Computed values

## single Al atom on suspended 1H-MoS2 monolayer with a 21.8° 5-7 tilt grain boundary having S-S bonds, at the transition state for passing through
r2SCAN+rVV10 results
remark: the spin state depends on the k-mesh; the highest hop lies on one face, not in the crossing
Hirshfeld moment of Al: 0.01 μB
net spin moment: 3 μB

## lone Al atom on a substrate-free pristine 1T-HfSe2 single layer, where it lands
r2SCAN+rVV10 results
remark: the spin state depends on the k-mesh
Hirshfeld moment of Al: 0.00 μB
net spin moment: 1 μB